B3LYP-D4/C-PCM predicts that the third intermediate in the aqueous cleavage of the Si-O bond of Si(NH2)(OH)2-OSiH3 (a cluster model of silicon oxynitride) by H2F3⁻ (3 further explicit waters, etchant at 1 mol/L, associative path; at this point: adduct) has a length of the Si–O bond to the leaving group of 1.896 Å.
B3LYP-D4/C-PCM gives the reaction intermediate for cleavage of the Si–O bond in Si(OH)2F-OSi(OH)3 (SiO2 cluster model) by H3PO4 in aqueous solution (2 further explicit waters, etchant at 1 mol/L, associative path; at this point: adduct) a length of the Si–O bond to the leaving group of 1.667 Å.
B3LYP-D4/C-PCM gives the first transition state in the aqueous cleavage of the Si-O bond of Si(OH)2-O in the ring Si(OH)2O(SiH2O)4 (a cluster model of SiO2) by two HF (3 further explicit waters, etchant at 1 mol/L, its parts already together, associative path; at this point: Si-F forms and 2 H transfers) a length of the Si–O bond to the leaving group of 1.673 Å, a modulus of the imaginary frequency ω_i of 168 cm-1, a Si···F distance for the bond being formed of 2.156 Å and an angle between the incoming and leaving groups at the reaction center of 178 deg.
B3LYP-D4/C-PCM gives the intermediate in the aqueous cleavage of the Si-O bond of SiF-O at a corner of the prism Si6O9, on the edge between its two triangles, whose other corners bear H (a cluster model of SiO2) by OH⁻ (3 further explicit waters, etchant at 1 mol/L, associative path; at this point: adduct) a length of the Si–O bond to the leaving group of 1.679 Å.
B3LYP-D4/C-PCM predicts that the intermediate in the aqueous cleavage of the Si-O bond of Si(OH)2-O in the ring Si(OH)2O(SiH2O)4 (a cluster model of SiO2) by water (helped by NH3) (3 further explicit waters, etchant at 1 mol/L, associative path; at this point: adduct) has a length of the Si–O bond to the leaving group of 1.812 Å.
B3LYP-D4/C-PCM gives the second transition state in the aqueous cleavage of the Si-O bond of Si(OSiH3)2(OH)-OH (a cluster model of SiO2) by OH⁻ (3 further explicit waters, etchant at 1 mol/L, associative path; at this point: Si-O breaks and H transfer) a length of the Si–O bond to the leaving group of 2.428 Å and a modulus of the imaginary frequency ω_i of 169 cm-1.
B3LYP-D4/C-PCM predicts that the first intermediate in the aqueous cleavage of the Si-O bond of Si(OH)3-OB(OH)3⁻ (a cluster model of borosilicate glass) by F⁻ with NH4⁺ (3 further explicit waters, etchant at 1 mol/L, its parts already together, associative path; at this point: adduct) has a length of the Si–O bond to the leaving group of 1.720 Å, a new-bond length d(Si–F) of 1.775 Å and an angle between the newly formed bond and the leaving-group bond of 176 deg.